formula & symmetry & functional & cohesive energy by AFQMC [eV per atom] & share of the cohesive energy that comes from correlation [%] \\
\hline
delafossite silver indium oxide & R-3m, no. 166 & AFQMC on cohesion (with the RPA's size correction) & 3.99 & 50 \\